HSE06 (partly with r²SCAN force constants) + T-matrix and Boltzmann transport predicts that substitutional manganese on the aluminum site (Mn(Al)) in wurtzite aluminum nitride (defect density 1e20 cm-3, -1 charge state, 5 unpaired spins, electron-phonon scattering not included) (remark: the same calculation in r2SCAN missed its lab check on dopants that give free carriers; leaves out scattering by the defect's spin or reorientation) has a mode-averaged phonon scattering rate at 2 THz due solely to defect-induced mass disorder of 0.14 ns⁻¹, a mode-averaged phonon scattering rate at 3 THz due solely to defect-induced mass disorder of 0.83 ns⁻¹, a mode-averaged phonon scattering rate at 4 THz due solely to defect-induced mass disorder of 3.5 ns⁻¹, a mode-averaged phonon scattering rate at 6 THz due solely to defect-induced mass disorder of 51 ns⁻¹, a mode-averaged phonon scattering rate at 8 THz due solely to defect-induced mass disorder of 51 ns⁻¹ and a mode-averaged phonon scattering rate at 12 THz due solely to defect-induced mass disorder of 40 ns⁻¹.